Calculations on scission of surface-bound CCHCHCCHC into surface-bound CHCCHCHC and a carbon adatom on Ir(111) with harmonic transition-state theory on r2SCAN+rVV10//rev-vdW-DF2 (remark: the same calculation in rev-vdW-DF2 missed its lab check on barriers) yield a log10 of the forward rate coefficient in s⁻¹ at 200 °C of -0.5, a log10 of the forward rate coefficient in s⁻¹ at 300 °C of 1.9, a log10 of the forward rate coefficient in s⁻¹ at 400 °C of 3.6 and a log10 kb (s⁻¹ per site, unit coverages) at 300 °C of 2.3.

With harmonic transition-state theory on r2SCAN+rVV10//rev-vdW-DF2, we obtain for the reaction C2H2* → 2 CH* on Mo/N-terminated β-Mo2N(001) (remark: the same calculation in rev-vdW-DF2 missed its lab check on barriers) a log10 of the forward rate coefficient in s⁻¹ at 200 °C of -3.8, a log10 of the forward rate coefficient in s⁻¹ at 300 °C of -0.8, a log10 of the forward rate coefficient in s⁻¹ at 400 °C of 1.3, a log10 kb (s⁻¹ per site, unit coverages) at 300 °C of -10.9 and a log10 of the reaction probability per gas-surface collision at 300 °C of 0.0.